First-principles data

| Crystal | Space group | System | Method | Result |
|---|---|---|---|---|
| intermetallic TiW₇ | P4̄m2 | Nb_Ti center, 1 in 4 | GGA-PBEsol | substitution energy E_sub 0.19 eV |
| CoPTe | Pmn2₁ | (100) slab, 9.0 Å film | r2SCAN meta-GGA | surface energy σ 1.07 J/m2 |
| intermetallic Ag₇Zn₂Ga₂ | Imm2 | (010) slab, 5.9 Å film | r2SCAN meta-GGA | workfunction 4.23 eV |
| Zn₂Al₂InMnS₈ | C2/m | - | PBEsol+DMFT | long-time d-shell moment in the paramagnet (maximum over sites) 3.910 μ_B; instantaneous d-shell moment (maximum over sites) 4.032 μ_B |